A 2D sheet of Pd1 S6 Ta2 in C2/m (1 layer) was studied in DFT (PBEsol), where its work function equals 5.62 eV. Within DFT (PBEsol), a (11-20)-oriented surface of C2 Nb1 Ta1 in P-6m2 (7.6 Å film) is found to have a surface energy of 2.77 J/m2. A substitutional tungsten impurity at the tantalum site (W(Ta)) (site 1 of 2) in C5 Nb2 Ta3 in C2/m (16.7% W) was studied in r²SCAN+rVV10, where its density of states within about 0.4 eV of the Fermi level equals 0.328 states/eV per atom. A (110)-oriented surface of O4 Ti1 Zr1 in Pmc21 (3.6 Å film) was studied in rigid-ion Morse (force field), where its surface energy equals 0.76 J/m2. Within WC, a (10-10)-oriented surface of Ba2 Nb1 S6 Ti1 in P-3m1 (5.8 Å film) is found to have a work function of 3.56 eV. B substituting for Ge in GeSiS4 in I-4 (1 in 5) was studied in PBE+D3 (remark: doubtful), where its net spin moment of the cell equals 1 μB. Within DFT (PBE), the (11-20) surface of ZnSiN2 in R3m (4.6 Å film) is found to have a mean distance to the nearest neighbour of 1.754 Å, a distance between the film's outermost nuclei of 3.661 Å and a shortest distance between two atoms of 1.645 Å. A (010)-oriented surface of Ca1 Sn1 Sr1 in Pnma (10.3 Å film) was studied in DFT (PBE), where its theoretical smallest direct gap equals 0.265 eV. Within DFT (LDA), a 2D sheet of S3 Sb2 in R-3m (3 layers) is found to have an ionization energy of 5.78 eV. α-ZrSi in Pnma (under -1.6% of biaxial strain in the (001) plane) was studied in DFT (LDA), where its density of states within about 0.4 eV of the Fermi level equals 0.303 states/eV per atom. Within DFT (PBE), a 2D sheet of In1 Sb1 Te3 (remark: doubtful) is found to have an ionization energy of 5.17 eV. A (010)-oriented surface of Al2 As3 Ga1 In3 P3 in Cm (18.4 Å film) was studied in DFT (PBEsol), where its electron affinity equals 4.20 eV. Within DFT (r2SCAN), a (0001)-oriented surface of corundum-type Ga2O3 (9.0 Å film) is found to have an electron affinity of 3.53 eV. In experiments on Ga2O3 (C2/m), the electron affinity is 4 eV. Na4PdPtAs4 in C2/m was studied in DFT (PBE), where its shortest distance between two atoms equals 2.486 Å. Al4 In4 S3 Se5 in Pm was studied in PBE+D3(BJ), where its hole mass (harmonic mean over directions) equals 0.342 m_e. Ge1 Mo1 Si3 W1 in Pm was studied in DFT (PBEsol), where its density of states within about 0.4 eV of the Fermi level equals 0.155 states/eV per atom.